{"formula": "free pair of neutral helium and zinc atoms", "case": "lowest potential curve found, separated-atom asymptote set to zero", "xc": "scalar-relativistic Hartree-Fock", "remark": "not checked against measurements", "interaction energy (1.2 Å apart) [eV]": 6.168, "interaction energy (1.3 Å apart) [eV]": 4.460, "interaction energy (1.4 Å apart) [eV]": 3.329, "interaction energy (1.5 Å apart) [eV]": 2.549, "interaction energy (1.6 Å apart) [eV]": 1.990, "interaction energy (1.8 Å apart) [eV]": 1.252}
{"formula": "Sn(NEtMe)4 adsorbed on hydroxylated α-Al2O3(0001), with 15.3 bridging OH per nm²", "case": "non-dissociative adsorption, θ = 0.73 nm⁻²", "xc": "ωB97M-V//r2SCAN+rVV10", "remark": "not checked against measurements", "adsorption energy (negative if bound) [eV]": -1.20}